Calculated properties

At the r2SCAN molecular dynamics level, one impact of a neutral 25 eV Ar atom on amorphous HfO2 with an OH surface density of 6.7 per nm² (incident along the normal, on a line that passes 1.81 Å from H 0.8 Å below the top and 1.95 Å from O 1.2 Å below the top, slab at 0 K) (remark: not checked against measurements; the total energy wasn't well conserved; one trajectory, not a mean; a learned potential made the glass) shows a kinetic energy retained by the reflected argon of 10.93 eV and an energy ratio E1/E0 of the scattered Ar projectile of 43.7 %.